r2SCAN+U predicts that Pb$_2$VOF$_6$ in C2/c has a magnitude of e²qQ/h at the O site of 0.856 MHz and a highest ν$_{NQR}$(O) of 0.251 MHz.

r2SCAN+rVV10 predicts that C$_9$H$_{19}$AlN$_2$ in Pmmn has a magnitude of e²qQ/h at the Al site of 16.1 MHz and a highest ν$_{NQR}$(Al) of 4.56 MHz.

DFT-r2SCAN gives ZnAl2SiO6 in C2/c a magnitude of e²qQ/h at the Al site of 9.02 MHz, a highest ν$_{NQR}$(Al) of 2.62 MHz, a zz component of the Si electric-field-gradient tensor in its principal axis system of -2.32 ×10²¹ V/m² and a quadrupole asymmetry parameter for silicon of 0.62.

r2SCAN+U gives BiCr$_3$(BO$_3$)$_4$ in R32 a magnitude of e²qQ/h at the Cr site of 3.28 MHz and a highest ν$_{NQR}$(Cr) of 1.79 MHz.

r2SCAN+rVV10 gives NOCl (nitrogen oxychloride) in P2$_1$/c a magnitude of e²qQ/h at the Cl site of 22.7 MHz, a highest ν$_{NQR}$(Cl) of 12.4 MHz, a zz component of the O electric-field-gradient tensor in its principal axis system of 3.61 ×10²¹ V/m², a quadrupole asymmetry parameter for oxygen of 0.79, a magnitude of e²qQ/h at the O site of 2.24 MHz and a highest ν$_{NQR}$(O) of 0.613 MHz.

r2SCAN+rVV10 predicts that Rb$_4$GaBr$_5$ in I4 has a magnitude of e²qQ/h at the Ga site of 20.5 MHz and a highest ν$_{NQR}$(Ga) of 10.3 MHz.

DFT-r2SCAN gives YScPd$_2$Ga$_2$ in P$\bar{3}$m1 a magnitude of e²qQ/h at the Ga site of 55.7 MHz and a highest ν$_{NQR}$(Ga) of 27.8 MHz.

r2SCAN+U+rVV10 predicts that Cs$_3$Rb$_3$MnCl$_8$ in R$\bar{3}$m has a magnitude of e²qQ/h at the Rb site of 14.6 MHz, a highest ν$_{NQR}$(Rb) of 7.57 MHz, a zz component of the Mn electric-field-gradient tensor in its principal axis system of 0.176 ×10²¹ V/m², a quadrupole asymmetry parameter for manganese of 0.00, a magnitude of e²qQ/h at the Mn site of 1.40 MHz and a highest ν$_{NQR}$(Mn) of 0.421 MHz.

DFT-r2SCAN predicts that La$_2$Pt$_8$B in Amm2 has a magnitude of e²qQ/h at the B site of 1.22 MHz and a highest ν$_{NQR}$(B) of 0.631 MHz.

DFT-r2SCAN predicts that TiCu$_2$Al$_3$ in Cmmm has a magnitude of e²qQ/h at the Cu site of 8.04 MHz and a highest ν$_{NQR}$(Cu) of 4.09 MHz.

r2SCAN+rVV10 gives InSb (indium(III) antimonide) in P4$_2$/mnm a magnitude of e²qQ/h at the Sb site of 7.80 MHz and a highest ν$_{NQR}$(Sb) of 2.33 MHz.

DFT-r2SCAN gives SrMgRh$_2$Ga$_2$ in P$\bar{3}$m1 a magnitude of e²qQ/h at the Ga site of 13.6 MHz and a highest ν$_{NQR}$(Ga) of 6.81 MHz.